formula, case, functional, remark, result
the aqueous oxidation of the Si-H bond of Si(SiH3)2F-H (a cluster model of silicon) by H2O2, "3 further explicit waters, etchant at 1 mol/L, multistep oxidation", PBE0-D3(BJ)/SMD//B3LYP-D4, this method missed its lab check, "complexation free energy at 25 °C (reactant complex minus separated reactants) 24.1 kJ/mol; ΔGIM relative to the sum of the isolated reactants (adduct intermediate, T = 25 °C) 39.3 kJ/mol; G(TS2) − G(separated reactants) at 25 °C (TS2: H–O formation, Si–H and O–O cleavage) 93.0 kJ/mol; Gibbs free energy change from the separated reactants to the product complex at 25 °C -416.7 kJ/mol"
the gas-phase ion-pair formation e⁻ + BClI2 → BClI⁺ + I⁻ + e⁻, -, ωB97M-V//ωB97X-D3(BJ), not checked against measurements, 0 K thermochemical limit for the reaction 7.37 eV
oxygen-deficient Ga-doped rutile TiO2 (2 Ti-site Ga and 1 O vacancy in 8 f.u.), "lowest-energy config. found, fully strained (101) epi film on MoO2, SG P1, ideal rutile a, b, c axes", GGA-PBEsol, the same calculation in PBEsol on the r2SCAN+rVV10 structure missed its lab check; for one orientation of the dopants, ε∞ along a 5.38; ion-clamped dielectric constant along b 5.84; ε∞ (E ∥ c) 6.70
gas-phase EI fragmentation pathway Ni(CO)2(PF3) + e⁻ → [Ni(CO)(PF3)]⁺ + CO + 2e⁻, -, B2GP-PLYP-D3(BJ)//ωB97X-D3(BJ), not checked against measurements; the double hybrid and the other functionals disagree, 0 K thermochemical limit for the reaction 10.67 eV
Sr5Ti4O13 member of the Ruddlesden-Popper homologous series, "(001) film at +1% biaxial strain, space group Cmc21, the ideal Ruddlesden-Popper cell's axes a ≤ b", DFT-LDA, not checked against measurements; its symmetry isn't settled, cell parameter a 3.886 angstrom; length of lattice vector b 3.886 angstrom; lattice constant c 35.214 angstrom; cell volume per formula unit 265.93 Å3; average inter-octahedral bond angle at the shared anions 173.3 deg
bcc W, beryllium on a lattice site, r²SCAN, the same calculation in PBEsol missed its lab check, "Ω_rel -4.6 Å3; dE_f/dε for biaxial strain in the (110) plane, tension positive 109 meV/%; strain derivative of the defect formation energy under uniaxial tension along [100] 43 meV/%"
fluorinated w-ZnO(10-10) (11.9 F/nm²), "reaction Zn* + 2 F* + 2 NMe3(g) → Zn vacancy + ZnF2(NMe3)2(g) at a top Zn atom (originally bonded to 4 F and 1 O), cell area 1.34 nm²", ωB97M-V//r2SCAN+rVV10, "not checked against measurements; the surface is metastable, as it has a lower form", ΔE_rxn per atom removed (overall reaction) 0.55 eV
Cu dissolved interstitially in low-k organosilicate glass (SiCOH) with two CH3 groups for every three Si, "net charge +1, mean of the cells", RPA on r2SCAN's orbitals, not checked against measurements; the glass is a bond-switching model; from 1 of 4 cells, correction to the r2SCAN barrier for migrating 10 Å from the lowest-energy site 0.00 eV
transition state for diffusion of C into the Al-terminated θ-CuAl2(001) surface, "carbon coverage 1.4 nm⁻², connecting the most favorable sites at most 2.15 Å and 2.15–4.3 Å beneath the surface", rev-vdW-DF2, -, max. host atom displacement 0.56 angstrom; host-lattice strain energy 0.79 eV
the reaction MoH* + H* → Mo* + H2* on Si-terminated Mo5Si3(110), -, optB88-vdW//rev-vdW-DF2, this method puts whole depositions too far uphill, energy of reaction with all species adsorbed separately 1.02 eV
freestanding (001)-oriented monoclinic Hf0.5Zr0.5O2 (P21/c) thin film with a thickness of 3 cation layers, "interleaved Hf and Zr atomic planes, adsorbate-free", one-shot HSE06 on r2SCAN+rVV10 orbitals and geometries, not checked against measurements; it may have no barrier to the lower form; only metastable, surface formation energy (mean of both faces) 1.7 J m⁻²; energy measured from that of the bulk P21/c monoclinic structure 962.1 meV per cation
MoSi2, "crystal surface cut parallel to the (2 2 -1) plane, C11b structure, unreconstructed, vicinal to (110), second lowest-energy edge termination in PBEsol at midway chemical potentials, whose least coordinated atom is Si with 5 neighbours, stoichiometric", RPBE on rescaled PBEsol geometries, not checked against measurements, work function Φ 4.2 eV
amorphous-phase Ru35Al65, rapidly cooled from the liquid state, GGA-PBEsol, one sample is partly crystalline; a learned potential made the glass, electronic density of states at the Fermi energy 0.38 states/(eV atom)
self-trapped holes (a peroxide at charge +2) in amorphous In-Zn oxide (In:Zn = 1:2), "on atoms within a few Å of an O site at the top of the valence band, originally bonded to Zn at 1.91 Å, Zn at 2.00 Å, In at 2.11 Å, Zn at 2.40 Å, Fermi level at the conduction band minimum, against the perfect film", DD-PBE0, "a learned potential made the glass; not checked against measurements, and a related check on crystals missed; a single hole may be bound too weakly; one site in one model", "defect formation energy, q = +1 1.81 eV"
"EtSH adsorbed on amorphous Si2N2O with 1.7 NH2, 3.4 OH and 3.4 NH per nm²", "adsorbed without dissociation, 0.85/nm²", rev-vdW-DF2//r2SCAN+rVV10, "not checked against measurements; one small patch, and a learned potential made the glass; the surface is metastable, as it has a lower form", "energy of adsorption, negative when adsorption is favorable -0.51 eV"
amorphous In-Zn mixed oxide with a molar In-to-Zn ratio of 5:1, "O atom (bonded to 3 In; 3.91 Å from the defect) at interstitial H (charge -1; as a hydroxyl; nearest metals Zn at 2.4 Å, Zn at 2.5 Å, In at 2.7 Å, In at 2.7 Å and In at 3.5 Å)", HSE06 on r2SCAN geometries, "such values missed their lab check; a learned potential made the glass; it may ionize in a larger cell; metals trap two of the electrons, and in HSE06 such forms are almost never as stable as charge +1; includes a lasting rearrangement of the glass", C_Q(¹⁷O) 6.11 MHz